{"compound": "clean (111) surface of rhodium", "system": "W atom (bonded to O and 4 Cl, and to 2 Rh of the surface) of intact adsorbed WOCl4, adsorbed at an areal density of 1.01/nm²", "method": "r2SCAN ΔSCF on r2SCAN+rVV10 geometries", "remark": "its lab check passed, but had no case like this; partly dissociated, with a bond stretched by over 18%; its calibration, in a metal, may not carry over; at best metastable, as a reacted form is lower; less sure for a transition metal in a compound", "W 4f7/2 core-level binding energy (CLBE, Fermi-level reference, aligned to one measured peak) [eV]": 33.08}
{"compound": "CdI₂-type ZnBr₂ layer stacked antiparallel on HfSe₂ in the AbC AcB configuration", "system": "stacking written from the bottom layer up, anion sites capitalized, lattice mismatch fully accommodated by strain", "method": "optB86b-vdW", "remark": "not checked against measurements; sensitive to the choice of valence shells", "vdW gap d_vdW (atomic plane to atomic plane) [angstrom]": 3.160}
{"compound": "CuCl(110)", "system": "reaction Cu(CH3COO)* → Cu vacancy + Cu(CH3COO)(g) at a top Cu atom (originally bonded to 3 Cl), 1.60 nm² cell", "method": "HSE06-D3(BJ)//r2SCAN+rVV10", "remark": "not checked against measurements; the whole slab distorted, so it may not be the real surface", "E_des(etch product) [eV]": 2.94}
{"compound": "yttrium in place of an titanium atom in amorphous TiSi", "system": "average over sites", "method": "RPBE on r2SCAN geometries", "remark": "not checked against measurements; a learned potential made the glass; sites were chosen for an easy hop of the host's atom", "binding energy to a neighboring Ti vacancy (positive = attractive) [eV]": 0.48}